Calculated properties

Within PBEsol + Landauer transport, the Ta-substituted Σ5 (310)[001] STGB (Al site) of CsCl-type NiAl (solute concentration per unit boundary area: 1.29 nm⁻²) (remark: the same calculation in r2SCAN missed its lab check on pure metals' clean boundaries; may not be converged) is found to have a specific resistance added to the clean boundary's of 0.234 fΩ m², a specific resistance of 0.790 fΩ m², a mean electron reflection probability of 44.3 % and a Landauer conductance per area of 0.5605 ×10¹⁵ S/m².